First-principles data

At the r2SCAN on r2SCAN+rVV10 geometries level, a free-standing (011) film of 12 cation layers cut from polar orthorhombic (Pca21) Hf0.5Zr0.5O2 (polar axis c, Hf and Zr in alternate planes, with 3 H2O taken up on each face and 1 × (H⁺ taken off on the positive face and H⁺ added on the negative face) per 37 Å² cell) (remark: not checked against measurements; the bare film is only metastable) shows a reaction energy per cell of the bare film taking up H2O (negative when exothermic) of -10.174 eV.